{"formula": "monoclinic HfO2", "sg": "P21/c", "case": "Cu on Hf's site, net spin 2 μB at charge -1 and 1 μB at charge -2, in a metastable form at charge -1", "xc": "hybrid DFT (HSE06)", "remark": "such energies were too low in their lab check", "vertical transition energy for radiative electron capture, initial charge state -1 [eV]": 2.98}